Ca2Pt2As (Immm) by DFT-r2SCAN -> d_NN(Pt–As) 2.61 Å, d_NN(Ca–Pt) 2.99 Å
Sr3Al2PuO9 (P-3m1) by DFT-r2SCAN -> d_NN(Al–O) 1.87 Å, d_NN(Pu–O) 2.05 Å, d_NN(Sr–O) 2.63 Å
Ta4Ge2C (Pbam) by DFT-r2SCAN -> d_NN(Ta–C) 2.17 Å, d_NN(Ta–Ge) 2.65 Å
LiNiGaF6 (P42nm) by r2SCAN+U -> d_NN(Ga–F) 1.89 Å, d_NN(Li–F) 2.00 Å, d_NN(Ni–F) 2.00 Å
RbNiRhF6 (P312) by r2SCAN+U -> d_NN(Rh–F) 1.99 Å, d_NN(Ni–F) 2.02 Å, d_NN(Rb–F) 2.78 Å
SrMgNi(PO4)2 (P-1) by r2SCAN+U -> d_NN(P–O) 1.51 Å, d_NN(Ni–O) 1.97 Å, d_NN(Mg–O) 2.01 Å, d_NN(Sr–O) 2.52 Å
La3Pd3Te4 (I-43d) by r2SCAN+rVV10 -> d_NN(Pd–Te) 2.80 Å, d_NN(La–Pd) 3.07 Å
TcRu3 (P63/mmc) by DFT-r2SCAN -> d_NN(Tc–Ru) 2.65 Å
LiAg2MnCl6 (P1) by r2SCAN+U -> d_NN(Li–Cl) 2.38 Å, d_NN(Mn–Cl) 2.43 Å, d_NN(Ag–Cl) 2.49 Å
SrSbO3 (P21/c) by DFT-r2SCAN -> d_NN(Sb–O) 2.01 Å, d_NN(Sr–O) 2.51 Å
Ru2ZrSi (Cmcm) by DFT-r2SCAN -> d_NN(Ru–Si) 2.43 Å, d_NN(Zr–Si) 2.80 Å
Rb3AcBi2O6 (P-3m1) by DFT-r2SCAN -> d_NN(Bi–O) 2.05 Å, d_NN(Ac–O) 2.48 Å, d_NN(Rb–O) 3.02 Å
RuSeS (P213) by DFT-r2SCAN -> d_NN(Se–S) 2.34 Å, d_NN(Ru–S) 2.38 Å
Ti2TaB (Cmcm) by DFT-r2SCAN -> d_NN(Ti–B) 2.36 Å, d_NN(Ta–B) 2.40 Å
CsKSrI4 (I4mm) by r2SCAN+rVV10 -> d_NN(Sr–I) 3.15 Å, d_NN(K–I) 3.47 Å, d_NN(Cs–I) 3.63 Å
NaPrCr2O8 (I-4m2) by DFT-r2SCAN -> d_NN(Cr–O) 1.64 Å, d_NN(Pr–O) 2.43 Å, d_NN(Na–O) 2.45 Å
PdPt8In2 (Immm) by DFT-r2SCAN -> d_NN(Pt–In) 2.71 Å, nearest-neighbour Pt–Pt distance 2.72 Å, d_NN(Pd–Pt) 2.76 Å
TaAu2Zn (P4/mmm) by DFT-r2SCAN -> d_NN(Au–Zn) 2.75 Å, d_NN(Ta–Au) 2.88 Å
YMg2PaS6 (R3) by DFT-r2SCAN -> d_NN(Mg–S) 2.56 Å, d_NN(Pa–S) 2.65 Å, d_NN(Y–S) 2.70 Å
Mn2Pd5Cu (I4/mmm) by DFT-r2SCAN -> d_NN(Mn–Pd) 2.72 Å, d_NN(Pd–Cu) 2.72 Å, nearest-neighbour Pd–Pd distance 2.72 Å
BaTmPuO6 (P-31c) by DFT-r2SCAN -> d_NN(Pu–O) 2.00 Å, d_NN(Tm–O) 2.22 Å, d_NN(Ba–O) 2.71 Å
Na3Bi2ScS6 (C2/m) by DFT-r2SCAN -> d_NN(Sc–S) 2.63 Å, d_NN(Bi–S) 2.81 Å, d_NN(Na–S) 2.86 Å
Na2Cd(PO4)F (Pnma) by DFT-r2SCAN -> d_NN(P–O) 1.54 Å, d_NN(Cd–O) 2.24 Å, d_NN(Cd–F) 2.27 Å, d_NN(Na–F) 2.30 Å
LiInAl2Cl8 (P-3m1) by r2SCAN+rVV10 -> d_NN(Al–Cl) 2.12 Å, d_NN(Li–Cl) 2.55 Å, d_NN(In–Cl) 3.23 Å
Sr2InBiP (P21/m) by r2SCAN+rVV10 -> d_NN(In–P) 2.50 Å, d_NN(Sr–P) 2.94 Å, d_NN(In–Bi) 2.95 Å
Sr2BiGeSe5 (Cmc21) by r2SCAN+rVV10 -> d_NN(Ge–Se) 2.39 Å, d_NN(Bi–Se) 2.73 Å, d_NN(Sr–Se) 3.16 Å
Ac3OsBr3 (P21/m) by r2SCAN+rVV10 -> d_NN(Ac–Os) 2.75 Å, d_NN(Ac–Br) 3.15 Å
FrY5Te8 (C2/m) by r2SCAN+rVV10 -> d_NN(Y–Te) 3.00 Å, d_NN(Fr–Te) 4.08 Å
Ca3Cr2O7 (I4/mmm) by r2SCAN+U -> d_NN(Cr–O) 1.86 Å, d_NN(Ca–O) 2.28 Å
RhF5 (C2/c) by r2SCAN+rVV10 -> d_NN(Rh–F) 1.83 Å
Cs2In6Ge3Te14 (P-3m1) by r2SCAN+rVV10 -> nearest-neighbour Ge–Ge distance 2.44 Å, d_NN(Ge–Te) 2.59 Å, d_NN(In–Te) 2.78 Å, d_NN(Cs–Te) 4.31 Å
C18H10F2N2O4 (P-1) by r2SCAN+rVV10 -> d_NN(H–O) 1.04 Å, d_NN(C–H) 1.08 Å, d_NN(C–O) 1.23 Å, d_NN(C–F) 1.34 Å, d_NN(C–N) 1.34 Å